First-principles data

Q: What does DFT-r2SCAN give for orthorhombic V2FeSi (space group Ama2)?
A: The calculated energy gap is 0.00 eV.

Task: estimate the DFT-r2SCAN result for tetragonal Ni4O5 (space group I4/m).
Answer: site magnetic moment (max.) 1.27 μ_B, saturation magnetisation μ_0M_s 0.00 T, abs((N_↑ − N_↓)/(N_↑ + N_↓)) at E_F 0.0 % and energy of the lowest non-ferromagnetic order relative to the ferromagnetic state -54 meV per magnetic atom